Simulation summary

With DFT-r2SCAN, we obtain for ε-Cu₃Sn (space group Pmmn, No. 59) (shear strain of +4.5% between the [010] and [100] directions) a mean distance to the nearest neighbour of 2.595 Å, a shortest distance from Cu to its first shell of neighbours of 2.573 Å and a longest distance from Cu to its first shell of neighbours of 2.964 Å.

Calculations on Co4Ru3Al (space group Cm) (on the lattice of Co4Cu3Al) with DFT-PBEsol yield a mean distance to the nearest neighbour of 2.422 Å and a mean distance from the Ru site to its 12 nearest neighbours of 2.539 Å.

With DFT-r2SCAN, we obtain for Sc₄Au₃Cu (space group P4/mmm, No. 123) ((001) in-plane biaxial strain of +1.5%, no out-of-plane cell relaxation) a mean distance to the nearest neighbour of 2.923 Å, a shortest distance from Cu to its first shell of neighbours of 2.880 Å and a longest distance from Cu to its first shell of neighbours of 2.880 Å.

Calculations on AgZnBi (space group C2/m) (+2.4% biaxial strain in the (010) plane, other dimensions held) with DFT-r2SCAN yield a mean distance to the nearest neighbour of 2.773 Å, a shortest distance from Bi to its first shell of neighbours of 2.884 Å and a longest distance from Bi to its first shell of neighbours of 4.056 Å.

Calculations on Au₃Bi₃Te₅Se (space group Cm, No. 8) with DFT-r2SCAN yield a mean distance to the nearest neighbour of 2.784 Å, a lattice constant a of 8.268 Å, a lattice constant b of 12.87 Å, a lattice constant c of 7.706 Å, a β of the conventional cell of 114.3 ° and a mean distance from the Au site to its 6 nearest neighbours of 3.055 Å.

Calculations on K2N2Cl (space group C2/m) (+2.25% uniaxial strain along [100], other dimensions held) with DFT-r2SCAN yield a mean distance to the nearest neighbour of 2.202 Å, a shortest distance from K to its first shell of neighbours of 2.782 Å and a longest distance from K to its first shell of neighbours of 3.187 Å.

Calculations on PbCdS₂ (space group I4̄2d, No. 122) (cell parameters taken from PbZnS₂) with DFT-r2SCAN yield a mean distance to the nearest neighbour of 2.530 Å and a mean distance from the Cd site to its 4 nearest neighbours of 2.457 Å.

With DFT-r2SCAN, we obtain for Ru₃Pt (space group Imm2, No. 44) (shear strain of +4.5% between the [100] and [010] directions) a mean distance to the nearest neighbour of 2.615 Å, a shortest distance from Ru to its first shell of neighbours of 2.604 Å and a longest distance from Ru to its first shell of neighbours of 2.755 Å.